DFT results

## triclinic Sn4Si4C5Ge3 (space group P1), neutral Si-site vacancy (site 1 of 4), 32-atom supercell, referenced to the pure elements
LDA results
remark: doubtful: it includes the strain energy of another functional's geometry
formation energy E_f: -0.48 eV

## orthorhombic CaGe2O5 (space group Pbam), K incorporated on the Ca sublattice, site fraction 1/4
r²SCAN results
net spin magnetic moment per cell: 1 μB
largest single-site spin moment (m_max): 0.466 μB

## SrAu4ZnIn (space group I-4m2), neutral O interstitial, 28-atom cell
r²SCAN results
largest atomic shift in the host crystal: 0.463 angstrom

## monoclinic potassium germyl (space group P21/m), Sb incorporated on the Ge sublattice, site fraction 1/6
r²SCAN results
calculated widest band gap in the vicinity of the Fermi level: 1.576 eV
calculated HOMO-LUMO gap: 0.435 eV

## cubic InZn3Co8Mn4 (space group Pm-3m)
MACE-MPA-0 (machine-learned potential) results
enthalpy of formation: 0.01 eV per atom

## monoclinic RbO8 (space group C2/m), neutral Rb-site vacancy, 36 atoms/cell
r²SCAN results
remark: doubtful: the average over energy may be far from the value at the Fermi level itself, and can even change the other way
electronic DOS in a window of about ±0.4 eV centered on the Fermi energy: 0.309 states/eV per atom

## monoclinic Al8Au3CuCa (space group C2/m)
r²SCAN results
cell volume per atom: 16.8 Å3/atom

## Pb3S2I2, (110) film, about 12 Å thick (on the ordered crystal's own axes), with Sn for the outermost Pb
HSE06 results
ionization energy: 6.02 eV

## orthorhombic NiTeO4 (space group Imma), neutral Ni-site vacancy, 24-atom supercell, referenced to the pure elements
PBEsol results
remark: not the ground state
formation energy E_f: 1.11 eV

## rhombohedral Zn2Zr3Sc2 (space group R3m)
optB88-vdW results
remark: doubtful: the average over energy may be far from the value at the Fermi level itself, and can even change the other way
electronic DOS in a window of about ±0.4 eV centered on the Fermi energy: 0.794 states/eV per atom

## tetragonal BiTaTi2 (space group P4/mmm)
PET-OMAD-S (machine-learned potential) results
remark: without LO-TO splitting
highest phonon wavenumber at q = 0 (without LO–TO splitting): 219 cm-1

## MnCr5, film with its surfaces parallel to the (100) planes, slab thickness ca. 13 Å, Miller indices {100} in the underlying cubic lattice, Fe substitution at the outermost Cr positions
r²SCAN results
remark: doubtful
electronic DOS in a window of about ±0.2 eV centered on the Fermi energy: 0.504 states/eV per atom
largest single-site spin moment (m_max): 3.306 μB

## B2 AlIr (space group Pm-3m), Mg incorporated on the Al sublattice, site fraction 1/16
PBEsol results
ΔE_sub: 0.35 eV

## cubic AlCoMn2 (space group F-43m), Mg incorporated on the Mn sublattice (next to 4 Co and 4 Mn), site fraction 1/16
r²SCAN results
remark: doubtful: the run may have ended in a false, metastable or unconverged electronic or spin state
net spin magnetic moment per cell: 59 μB
largest single-site spin moment (m_max): 3.620 μB

## CuSiAsS (space group R3m), (11-20) surface, 7.5 Å film
HISS results
electron affinity (EA): 4.58 eV

## cubic UGe3 (space group Pm-3m), (111) face, 7.2 Å thin film
r²SCAN results
electronic DOS in a window of about ±0.2 eV centered on the Fermi energy: 1.248 states/eV per atom